First-principles data

When the gas-phase dissociative ionization e⁻ + SeMeCl → SeCl⁺ + CH3 + 2 e⁻ is calculated with PBE0-D3(BJ)//ωB97X-D3(BJ) (remark: not checked against measurements), the thermodynamic energy threshold E_thr at 0 K is 11.86 eV.
We ran HISS on a platinum interstitial defect (Pt_i) in β-Si3N4 (M_tot = 0 μ_B at q = +2, M_tot = 1 μ_B at q = +1) (remark: the spin is unsure) and found that its mass-weighted structural difference ΔQ = (Σ mi ΔR_i²)^½ between charge states +2 and +1 is 1.69 amu^½ Å and its largest atom displacement on changing charge state, +2/+1 is 0.19 angstrom.
When polar orthorhombic (Pca21) HfO2 with La on 3.12% of the cation sites, Al on 3.12% of the cation sites and compensating vacancies on 1.56% of the O sites (stress-free, one quasi-random Hf30LaAlO63 cell, single domain, axis 1 the long one and 3 along the polarization as counted from fluorite) is calculated with r2SCAN+rVV10 (remark: not checked against measurements), the stiffness matrix element C11 is 377 GPa, the stiffness matrix element C22 is 368 GPa, the stiffness matrix element C33 is 362 GPa, the stiffness matrix element C23 is 114 GPa, the stiffness matrix element C13 is 104 GPa and the stiffness matrix element C12 is 141 GPa.
We ran LAK on r2SCAN geometries on a Zn atom (bonded to 4 O; 2.65 Å from the defect) at interstitial H (charge -1; as a hydroxyl; nearest metals Zn at 2.5 Å, In at 2.5 Å, In at 2.6 Å, Zn at 2.6 Å and In at 3.6 Å) in amorphous InGaZnO4 with a low mass density of 5.24 g cm⁻³ (remark: such values missed their lab check; a learned potential made the glass; metals trap two of the electrons, and in HSE06 such forms are almost never as stable as charge +1; includes a lasting rearrangement of the glass) and found that its ⁶⁷Zn quadrupolar coupling constant C_Q is 25.8 MHz.
When rutile TiO2 with 1 Al for Ti and 1 interstitial H in 8 formula units (lowest arrangement found, (110) film clamped to the lattice of RuO2, space group P1, the ideal rutile cell's axes a ≤ b) is calculated with DFT (LDA) (remark: not checked against measurements), the a-axis length is 4.396 angstrom, the cell length b is 4.505 angstrom, the lattice parameter c is 3.077 angstrom, the volume per formula unit is 30.46 Å3 and the maximum absolute deviation of the lattice angles α, β, γ from 90° is 1.2 degrees.
When interstitial H in amorphous Ga-Zn oxide (Ga:Zn = 1:5) is calculated with HSE06 (relaxed in HSE06) (remark: a learned potential made the glass; not checked against measurements; leaves out levels buried in the valence band; some of its traps are shallow in r2SCAN, and may ionise in a larger cell), the standard deviation over sites of the filled Kohn-Sham defect level (charge -1, as a hydroxyl beside two trapped electrons) is 0.39 eV.
We ran LAK on r2SCAN geometries on a Zn atom (neighbours O at 1.96, 1.99 and 2.05 Å; H at 1.65 Å; nearest metal Zn at 3.02 Å; 1.65 Å from the defect) at an O vacancy holding one H (charge 0; as H on metal; the missing O was bonded to 2 In and 2 Zn; nearest metals Zn at 2.0 Å, In at 2.1 Å, In at 2.4 Å, Zn at 3.0 Å and Zn at 3.1 Å) in amorphous In-Zn oxide (In:Zn = 1:3) (remark: not checked against measurements; a learned potential made the glass; the isotropic part lacks core polarization; this form is never the stable one in HSE06) and found that its ⁶⁷Zn isotropic hyperfine parameter A_iso is 52.7 MHz, its smallest-magnitude ⁶⁷Zn A-tensor principal component is 48.7 MHz, its ⁶⁷Zn hyperfine principal value (intermediate in magnitude) is 50.0 MHz and its ⁶⁷Zn hyperfine principal value (largest in magnitude) is 59.4 MHz.
We ran harmonic transition-state theory on r2SCAN+rVV10//rev-vdW-DF2 on the reaction CCHCHCHCHC* + O* → CCHCHCCHC* + OH* on the Ru(10-11) surface (remark: the same calculation in rev-vdW-DF2 missed its lab check on barriers) and found that its log10(kf/s⁻¹) at 200 °C, per site at unit coverages is -1.3, its log10(kf/s⁻¹) at 300 °C, per site at unit coverages is 1.3, its log10(kf/s⁻¹) at 400 °C, per site at unit coverages is 3.1 and its log10 of the reverse rate coefficient in s⁻¹ per surface site at 300 °C, for unit coverages of the reacting species is 1.7.
When CO on bare, buckled-dimer Si0.5Ge0.5(100) with p(2×2) periodicity (molecular adsorbate, areal density 0.82 nm⁻²) is calculated with r2SCAN+rVV10 (remark: one random arrangement of the alloy), the Bader charge on the adsorbate (net, positive for electron loss) is -0.46 e and the vacuum-level change caused by the adsorbate is -0.07 eV.
When w-AlN:(Hf,C) with Hf substituting 4.17% of cations and C substituting 4.17% of anions (zero stress, one Al46Hf2C2N46 special quasirandom structure (SQS)) is calculated with DFT (PBEsol) (remark: the same calculation in r2SCAN+rVV10 missed its lab check), the high-frequency dielectric constant perpendicular to the c axis is 4.81 and the high-frequency relative permittivity ε∞ along c is 5.12.
We ran DFT (r2SCAN) on N trapped at a vacancy of Al in IrAl in Pm-3m, No. 221 (N coordination: 3 Al + 2 Ir) (remark: the real crystal is probably full of vacancies, unlike this ideal one) and found that its smallest ħω of the three localized N modes in a rigid host lattice is 50 meV, its N LVM energy (middle of 3 modes, fixed host) is 71 meV and its highest N vibrational frequency ħω in the rigid-lattice approximation is 114 meV.
When the reaction Mo(PhEt)2(g) + 16 O2(g) → Mo(s) + 16 CO2(g) + 10 H2(g) (PhEt: ethylbenzene) is calculated with ωB97M-V with measured sublimation enthalpies (remark: this method missed its lab check), the reaction enthalpy at 298 K is -65.93 eV.
We ran ωB97M-V//r2SCAN+rVV10 on SiHMe3 adsorbed on bare monoclinic ZrO2(-111) (coverage 0.75 per nm², reacted: split into SiC3H9 (on O) and H (on Zr), 1 Si-H bond opened) (remark: not checked against measurements; other products may be lower) and found that its adsorption energy with surface reaction, referenced to the gas-phase molecule (exothermic negative) is -1.60 eV.
We ran ωB97M-V//ωB97X-D3(BJ) on gaseous PH(OEt) (name: ethoxohydridophosphorus) (remark: not checked against measurements) and found that its EA_ad is 0.84 eV.
We ran DFT (r2SCAN) on a Si dangling bond (backed by three O) with added F near the interface of SiO2 on Si(001) (model 4) (in the amorphous SiO2, 3.3 Å away from interface 1) (remark: one site in one model; its depth differs with its charge; the site was built around H, so may be tight; a lower structure may be missing; not checked against measurements) and found that its F binding energy with respect to the isolated atom, Fermi energy at the valence-band edge of Si (positive if binding is favourable) is 6.58 eV and its BE relative to gas-phase atomic F (EF = (EC + EV)/2 of Si, positive = favorable binding) is 6.96 eV.
When the gas-phase reaction Nb(OEt)5 + NH3 → Nb(NH2)(OEt)4 + EtOH is calculated with transition-state theory on ωB97M-V//PBE0-D3(BJ) (remark: not checked against measurements; the saddle lies below the separated products; the barrier from the reactants' complex may be much higher), the log10 of the pseudo-first-order rate constant in s⁻¹ at 100 Pa of co-reactant and 200 °C is -0.6, the log10 of the pseudo-first-order rate constant in s⁻¹ at 100 Pa of co-reactant and 300 °C is -0.2 and the log10 of the pseudo-first-order rate constant in s⁻¹ at 100 Pa of co-reactant and 400 °C is 0.2.
We ran DD-RSH-CAM on a chromium-for-magnesium substitution (CrMg) in MgAl2O4 spinel in Fd-3m, No. 227 (remark: less sure for a partly filled d or f shell; a charge may not be stable; the carriers may be the host's own; the host's gap may be too wide; this method missed its lab check) and found that its E(4+/3+) - E_VBM is 0.15 eV, its E_CBM - E(4+/3+) is 9.08 eV, its E(3+/2+) - E_VBM is 0.28 eV and its E_CBM - E(3+/2+) is 8.95 eV.
When an O atom (bonded to 1 In and 2 Ga at 1.84 to 2.09 Å) in amorphous In-Ga-Zn oxide (In:Ga:Zn = 1:3:2) (defect-free, quenched sample 4) is calculated with DFT (r2SCAN) (remark: such values missed their lab check; a learned potential made the glass), the C_Q(¹⁷O) is 5.54 MHz and the EFG asymmetry parameter η is 0.19.
We ran r2SCAN+rVV10 on wurtzite Al0.67Sc0.33N with Mg on 8.33% of the cation sites and Hf on 8.33% of the cation sites (stress-free, one quasi-random Al24Sc16Hf4Mg4N48 cell, uniform polarization reversal through the layered hexagonal structure) and found that its average relative displacement of anions and cations on polarization reversal is 0.839 angstrom and its path-averaged dynamical charge of the anion is -3.10 e.
When gaseous MoMe5 (name: pentamethylmolybdenum) is calculated with ωB97M-V without VV10//ωB97X-D3(BJ) (remark: not checked against measurements), the static electronic polarizability (αxx + αyy + αzz)/3 is 17.7 Å3.
We ran r2SCAN-D4//ωB97X-D3(BJ) on the gas-phase ion-pair formation e⁻ + ZnEt(CF3) → Zn(CF3)⁻ + C2H5⁺ + e⁻ (remark: not checked against measurements) and found that its thermodynamic energy threshold E_thr at 0 K is 9.31 eV.
When Ge transport along the Σ9 (221) symmetric [1-10]-tilt grain boundary in face-centered cubic Au is calculated with RPBE (remark: the same calculation in r2SCAN missed its lab check; may depend on the cell's width), the Em(Ge_i) along [11-4], interstitial or interstitialcy is 0.71 eV.
We ran PBE0-D3(BJ)/SMD//B3LYP-D4 with no outer waters on the aqueous conversion of [Zn(C6H5O7)(H2O)3]⁻ (octahedral, singlet, ligand bound by 1 alcohol OH and 2 carboxyl O, protonated at coordinated alcohol O) to [Zn(C6H5O7)(H2O)4]⁻ (octahedral, singlet, ligand bound by 1 alcohol OH and 1 carboxyl O, protonated at coordinated alcohol O) (balanced by liquid water; ligand, in any protonation state: citrate) (remark: not checked against measurements) and found that its standard Gibbs free energy change at 25 °C is 19.4 kJ mol⁻¹.
When a free-standing (110) film of 12 cation layers cut from rock salt (Fm-3m) GaN (bare) is calculated with r2SCAN+rVV10 (remark: not checked against measurements; it may have no barrier to the lower form; only metastable), the cation-plane spacing d(1–2), numbered from the outermost plane, mean of top and bottom is 1.449 angstrom, the cation-plane spacing d(2–3), numbered from the outermost plane, mean of top and bottom is 1.836 angstrom, the cation-plane spacing d(3–4), numbered from the outermost plane, mean of top and bottom is 1.340 angstrom, the cation-plane spacing d(4–5), numbered from the outermost plane, mean of top and bottom is 1.576 angstrom, the cation-plane spacing d(5–6), numbered from the outermost plane, mean of top and bottom is 1.437 angstrom and the cation-plane spacing d(6–7), numbered from the outermost plane, mean of top and bottom is 1.531 angstrom.
When the gas-phase reaction Sn(NEtMe)4 + H2S → Sn(NEtMe)3(SH) + HNEtMe is calculated with r2SCAN-D4//PBE0-D3(BJ) (remark: not checked against measurements; the reactants first form a complex; the barrier from the reactants' complex may be much higher), the single-step enthalpy barrier at 298 K from separated reactants is -20.9 kJ mol⁻¹.
We ran r2SCAN+rVV10 on rev-vdW-DF2 geometries on an ordered monolayer of the phosphonic acid C12H27O3P (R-PO(OH)2 → RPO3* + H2, R = dodecyl) on adsorbate-free W(110) surface (packing density 4.72 molecules/nm², 1 per supercell) (remark: not checked against measurements) and found that its energy of reaction per attached molecule starting from the unfunctionalised substrate and the gas (negative if downhill) is -4.54 eV and its WF of the uncoated surface is 5.02 eV.
We ran r2SCAN+rVV10 on the reaction In* + 3 Hdmae(g) → In vacancy holding 3 H + In(dmae)3(g) (dmae = 2-dimethylaminoethoxide) at a top In atom (originally bonded to 5 O) on bare bixbyite In2O3(111) (1.78 nm² cell) (remark: this method missed its lab check on which materials etch; the last uptake includes an O atom's return to its site) and found that its overall reaction energy per atom removed is -0.38 eV.
We ran DFT (r2SCAN) on a nitrogen-for-oxygen substitution complexed with a carbon-for-silicon substitution (NO–CSi) in α-quartz SiO2 in P3221, No. 154 (charge 0, C1 symmetry, local vibrational mode: the 2nd highest of 4, mainly a stretch of O-C, in a phonon gap) (remark: its lab check passed, but had no case like this) and found that its harmonic isotopic shift Δν relative to ¹²C on ¹³C labeling of the defect's C atom is -13.1 cm⁻¹ and its harmonic wavenumber shift Δν for ¹⁸O-for-¹⁶O substitution at one oxygen atom 1.40 Å from the defect's carbon is -18.2 cm⁻¹.
When a free-standing 1.55 nm diameter [111] nanowire of RhAl in Pm-3m, No. 221 (periodic Al37Rh37 cell of 74 atoms, current parallel to the wire, at 300 K) is calculated with RPBE on rescaled r2SCAN geometries (remark: not checked against measurements; a slightly lower magnetic state may exist; the k-mesh may miscount a channel), the ballistic conductance at E − EF = -0.2 eV is 9.15 G₀, the ballistic conductance at E − EF = -0.1 eV is 9.64 G₀, the ballistic conductance at E − EF = +0.1 eV is 5.76 G₀ and the ballistic conductance at E − EF = +0.2 eV is 5.70 G₀.
We ran rev-vdW-DF2 on CHCHCHCHCHCHCCH adsorbed on Al-terminated theta-CuAl2(001) and found that its nearest surface Al distance from adsorbate C is 2.00 angstrom and its length of the longest C-C bond within the adsorbed species is 1.53 angstrom.
When the gas-phase reaction Al(N(CH3)2)2(acac) → Al(CH3C(O)CHC(CH2)O)(N(CH3)2) + HN(CH3)2 (acac: acetylacetonate) is calculated with PBE0-D3(BJ), the absolute value of the TS imaginary frequency is 1336 cm⁻¹, the breaking C-H bond distance at the TS is 1.365 angstrom, the breaking Al-N bond distance at the TS is 1.904 angstrom and the N-H separation at the saddle point for the nascent bond is 1.454 angstrom.
When gaseous PhCHO (name: benzaldehyde) is calculated with CCSD(T)//ωB97X-D3(BJ), the vertical IP is 9.74 eV, the adiabatic ionisation potential (AIP) is 9.50 eV and the EA_ad is 0.31 eV.